Q: What does r²SCAN+D3(BJ) give for the point defect Zr_{i}⁰ in ordered ZrSnS3.5Se0.5 (space group Pm) (24 atoms/cell)?
A: The maximum atomic displacement in the host lattice is 0.354 Å.

Task: estimate the HSE12s result for the point defect Ta_{Mo} (site 1 of 3) in C7Mo5W2 (space group P-6m2) (with 20% tantalum).
Answer: density of states N(E) averaged over approximately E_F ± 0.4 eV 0.208 states/eV per atom

Task: estimate the r²SCAN+rVV10 result for a neutral Zr-on-Ti antisite in a sheet of ZrTi3Te8 (36-atom cell, from the pure elements).
Answer: defect formation energy -0.60 eV

Q: What does r²SCAN+rVV10 give for Al2NiSc(001) surface (space group Cmcm) (13.3 Å thin film)?
A: The γ_surf is 2.25 J m-2.